| crystal | symmetry | experiment | method | result |
|---|---|---|---|---|
| LiCr2F6 (lithium chromium fluoride) | P4_2nm | - | r2SCAN+U | density 3.66 g/cm³; energy above competing phases 17 meV/atom |
| simple hexagonal germanium | - | Ge (Fd-3m): cohesive energy 3.9 eV per atom (sublimation energy); Ge (diamond, Fd-3m): density 5.35 g/cm³ (293 K) | GGA-PBE | density 6.23 g/cm³; energy above competing phases 245 meV/atom; cohesive energy 3.49 eV/atom; states at Fermi level 0.44 per eV per atom |
| gadolinium oxyhydroxide | Pmn2_1 | - | r2SCAN+rVV10 | density 7.01 g/cm³; energy above competing phases 31 meV/atom; cohesive energy 5.88 eV/atom |
| NpOsPt | Cm | - | GGA-PBE | density 18.74 g/cm³; energy above competing phases 45 meV/atom; states at Fermi level 2.30 per eV per atom |
| Eu(OH)Cl | P6_3mc | - | GGA-PBE | density 4.57 g/cm³; energy above competing phases 17 meV/atom; cohesive energy 4.26 eV/atom |
| LiLaSnP2 (lithium lanthanum tin phosphide) | C2/m | - | r2SCAN meta-GGA | density 4.23 g/cm³; energy above competing phases 28 meV/atom; cohesive energy 4.05 eV/atom |
| hexagonal Gd2O3 | P-3m1 | Gd2O3 (Ia-3): density 7.41 g/cm³ (288 to 298 K) | r2SCAN+rVV10 | density 8.58 g/cm³; energy above competing phases 13 meV/atom; cohesive energy 7.19 eV/atom |
| (C3N3Cl3)(Cl2)2 | Cm | - | r2SCAN+D4 | density 2.06 g/cm³; energy above competing phases 129 meV/atom |
| h-ZrRuAs | - | - | r2SCAN+rVV10 | density 9.09 g/cm³; energy above competing phases 6 meV/atom; cohesive energy 6.21 eV/atom; states at Fermi level 0.78 per eV per atom |
| AgV2Se4 | I41/amd | - | r2SCAN+rVV10 | density 5.78 g/cm³; energy above competing phases 61 meV/atom; cohesive energy 4.11 eV/atom; states at Fermi level 0.50 per eV per atom |
| Na2CaCd3 | P63/mmc | - | GGA-PBE | density 4.03 g/cm³; energy above competing phases 96 meV/atom; cohesive energy 1.16 eV/atom; states at Fermi level 0.44 per eV per atom |
| Be7B3O7N3 | Pmm2 | - | GGA-PBE | density 3.11 g/cm³; energy above competing phases 90 meV/atom; cohesive energy 6.33 eV/atom |
| lithium aluminum disulfide | P4_12_12 | - | r2SCAN meta-GGA | density 1.98 g/cm³; energy above competing phases 31 meV/atom; cohesive energy 4.21 eV/atom |
| Ti2ReCu2 | I4/mmm | - | r2SCAN meta-GGA | density 9.74 g/cm³; cohesive energy 5.27 eV/atom; states at Fermi level 0.41 per eV per atom |
| Sr2TaWO6 (strontium tantalum tungsten oxide) | I4/m | - | r2SCAN meta-GGA | density 8.15 g/cm³; energy above competing phases 146 meV/atom; cohesive energy 6.53 eV/atom |
| ordered W0.5Mo0.5Re | Fm-3m | - | r2SCAN meta-GGA | density 17.71 g/cm³; energy above competing phases 83 meV/atom; cohesive energy 7.11 eV/atom; states at Fermi level 0.79 per eV per atom |
| Y2ZnPbBi | R3m | - | r2SCAN meta-GGA | density 8.01 g/cm³; energy above competing phases 80 meV/atom; cohesive energy 3.66 eV/atom; states at Fermi level 0.40 per eV per atom |
| indium telluride chloride | P2_1/c | - | r2SCAN+rVV10 | density 4.88 g/cm³; energy above competing phases 11 meV/atom; cohesive energy 3.00 eV/atom |
| Na3FeV2O8 (sodium iron vanadium oxide) | P-3 | - | r2SCAN meta-GGA | density 3.36 g/cm³; energy above competing phases 28 meV/atom; cohesive energy 5.15 eV/atom |
| In3GaBr4 | Pmm2 | - | r2SCAN+rVV10 | density 5.08 g/cm³; energy above competing phases 40 meV/atom; cohesive energy 2.80 eV/atom |
| Rb2ZrBr6 (rubidium zirconium bromide) | Fm-3m | - | r2SCAN meta-GGA | density 3.94 g/cm³; energy above competing phases -70 meV/atom; cohesive energy 3.55 eV/atom |
| Mn-Rh-Pt-Zn compound MnRhPtZn | P4mm | - | r2SCAN meta-GGA | density 12.38 g/cm³; energy above competing phases 35 meV/atom; cohesive energy 4.52 eV/atom; states at Fermi level 0.34 per eV per atom |
| Lu2Pt2Pb | P42/mnm | - | r2SCAN meta-GGA | density 14.77 g/cm³; energy above competing phases -9 meV/atom; cohesive energy 5.68 eV/atom; states at Fermi level 0.43 per eV per atom |
| KCaI3 | Cmcm | density 3.81 g/cm³ | r2SCAN+rVV10 | density 3.87 g/cm³; energy above competing phases -10 meV/atom; cohesive energy 3.28 eV/atom |